We ran HSE on Co₃IrRu in Imm2, #44 and found that its net moment is 1.73 μB per atom.

When the (100) surface of LaRuFeSi2 in I-4m2 (6.2 Å film) is calculated with vdW-DF-cx, the net moment is 0.29 μB per atom.